Simulation summary

1. bare Pt(111), one impact of a neutral 4 eV Xe atom, incident at 45° from the normal, on a line that passes 1.31 Å from Pt at the top and 1.61 Å from Pt at the top, slab at 0 K, depths below the host's highest atom, negative above it: r2SCAN molecular dynamics (remark: one trajectory, not a mean) depth of the incident particle at 161 fs -1.98 angstrom, depth of the incident particle at 173 fs -1.99 angstrom, depth of the incident particle at 245 fs -2.62 angstrom, depth of the incident particle at 305 fs -3.34 angstrom, depth of the incident particle at 335 fs -3.70 angstrom, depth of the incident particle at 407 fs -4.54 angstrom
2. bare monoclinic HfO2(-111), one impact of a neutral 50 eV Ar atom, incident along the normal, aimed at a point 0.1 Å from the highest Hf atom, on a line that passes 1.69 Å from O at the top and 0.10 Å from Hf 0.9 Å below the top, slab at 0 K, depths below the host's highest atom, negative above it: r2SCAN molecular dynamics (remark: the pseudopotentials make the closest collision's repulsion too high; one trajectory, not a mean) depth of the incident particle at 26.8 fs -0.54 angstrom, depth of the incident particle at 33.8 fs -1.20 angstrom, depth of the incident particle at 40.2 fs -1.84 angstrom, depth of the incident particle at 46.5 fs -2.48 angstrom
3. initially bare Si(100), with buckled dimers (p(2×2)), after adding 13.5 F per nm², one impact of a neutral 25 eV Ar atom, incident along the normal, on a line that passes 0.72 Å from F 1.0 Å above the top and 1.81 Å from Si 0.2 Å below the top, slab at 0 K, depths below the host's highest atom, negative above it: r2SCAN molecular dynamics (remark: one trajectory, not a mean) depth of the incident particle at 1.2 fs -4.15 angstrom, depth of the incident particle at 7.1 fs -3.50 angstrom, depth of the incident particle at 13.1 fs -2.85 angstrom, depth of the incident particle at 19.6 fs -2.21 angstrom, depth of the incident particle at 21.1 fs -2.09 angstrom, depth of the incident particle at 30.2 fs -1.57 angstrom